formula; space group; system; theory; remark; result
V₃W intermetallic; P4/mmm; -; DFT (LDA); -; "near-Fermi-level density of states (DOS, window half-width ≈ 0.2 eV) 1.355 states/eV per atom; Fermi velocity averaged over the Fermi surface 4.061 10⁵ m/s"
SrCaIr2Si2; P4mm; -; DFT-HSE06; -; "near-Fermi-level density of states (DOS, window half-width ≈ 0.2 eV) 0.418 states/eV per atom; GH 45.88 GPa; isotropic Young's modulus in the Voigt–Reuss–Hill (VRH) scheme 105.9 GPa; elastic modulus C11 200.4 GPa; elastic modulus C12 63.37 GPa; elastic modulus C13 23.79 GPa"
Hf₅In intermetallic; P4/mmm; -; DFT-HSE06; -; near-Fermi-level density of states (DOS, window half-width ≈ 0.2 eV) 0.767 states/eV per atom
BaIn₂ intermetallic; P6/mmm; -; MS-B86bl; -; "near-Fermi-level density of states (DOS, window half-width ≈ 0.2 eV) 0.650 states/eV per atom; Fermi velocity averaged over the Fermi surface 3.959 10⁵ m/s"
anti-CdI2-type dititanium oxide; -; -; DFT-HSE06; -; "near-Fermi-level density of states (DOS, window half-width ≈ 0.2 eV) 0.244 states/eV per atom; Fermi velocity averaged over the Fermi surface 5.405 10⁵ m/s"
ZrFe2Ga; Fm-3m; on the lattice of TiFe2Ga; DFT-r2SCAN; doubtful: a control may not isolate what it is meant to, or may not be quite as described; "near-Fermi-level density of states (DOS, window half-width ≈ 0.2 eV) 0.927 states/eV per atom; Fermi velocity averaged over the Fermi surface 2.147 10⁵ m/s; spin polarization near the Fermi level -84.07 %; maximum site-projected spin moment 0.547 μ_B"
Ga₂C (gallium carbide); P3̄m1; -; r2SCAN-L; -; "near-Fermi-level density of states (DOS, window half-width ≈ 0.2 eV) 0.203 states/eV per atom; Fermi velocity averaged over the Fermi surface 8.690 10⁵ m/s"
K2VI3F; Immm; -; PBEsol+SOC; -; "near-Fermi-level density of states (DOS, window half-width ≈ 0.2 eV) 0.411 states/eV per atom; maximum site-projected spin moment 2.629 μ_B; maximum absolute local orbital moment 0.032 μ_B"
palladium; -; +1.2% [110] uniaxial strain; vdW-DF3-opt1; -; "near-Fermi-level density of states (DOS, window half-width ≈ 0.2 eV) 2.252 states/eV per atom; Fermi velocity averaged over the Fermi surface 2.875 10⁵ m/s"
BaAg₂InSn intermetallic; I4̄m2; -; optB86b-vdW; -; near-Fermi-level density of states (DOS, window half-width ≈ 0.2 eV) 0.545 states/eV per atom
ZnPd₅As (zinc palladium arsenide); P4/mmm; lattice parameters set to MgPd₅As values; DFT-HSE06; -; near-Fermi-level density of states (DOS, window half-width ≈ 0.2 eV) 0.242 states/eV per atom
LaYSnSe (lanthanum yttrium tin selenide); R3m; -; DFT-r2SCAN; -; "near-Fermi-level density of states (DOS, window half-width ≈ 0.2 eV) 0.303 states/eV per atom; Fermi velocity averaged over the Fermi surface 4.143 10⁵ m/s; direction-averaged Drude plasma frequency 2.159 eV; in-plane Drude plasma frequency 2.294 eV; unscreened plasma frequency along c 1.860 eV; directionally averaged resistivity–mean free path product 52.06 10⁻¹⁶ Ω m²"
Y2Pd4SnSi3; Amm2; -; MS-B86bl; -; near-Fermi-level density of states (DOS, window half-width ≈ 0.2 eV) 0.427 states/eV per atom
Sc₂RuIn intermetallic; P4/mmm; at a pressure of 3 GPa; MS2; -; "near-Fermi-level density of states (DOS, window half-width ≈ 0.2 eV) 0.342 states/eV per atom; Fermi velocity averaged over the Fermi surface 5.733 10⁵ m/s"
Ta2Si; I4/mcm; +2.4% biaxial strain in the (110) plane, other dimensions held; r2SCAN+rVV10; -; near-Fermi-level density of states (DOS, window half-width ≈ 0.2 eV) 0.517 states/eV per atom
Zr₃Al intermetallic; Pmmn; lattice parameters set to Zr₃Sn values; DFT-r2SCAN; doubtful: the average over energy may be far from the value at the Fermi level itself, and can even change the other way; near-Fermi-level density of states (DOS, window half-width ≈ 0.2 eV) 0.860 states/eV per atom